DFT results

Within r2SCAN+U, LiNi4O8 (C2/m) is found to have a heat of formation of -0.97 eV atom⁻¹. Within DFT-HSE06, Sc5Pt2Au3PbSn2Bi2 (Imm2) is found to have a heat of formation of -0.92 eV atom⁻¹. Within DFT-HSE06, cubic Si3(BO3)4 (I-43d, No. 220) is found to have a heat of formation of -2.68 eV atom⁻¹. orthorhombic CdGeSe3 (C2221, No. 20) was studied in r2SCAN+rVV10, where its heat of formation equals -0.46 eV atom⁻¹.